Calculated properties

- Fe-Ni compound Fe₃Ni₂ (space group Immm, orthorhombic), (001) surface, 13.3 Å thick: PBE magnetic moment per atom 1.9 μ_B/atom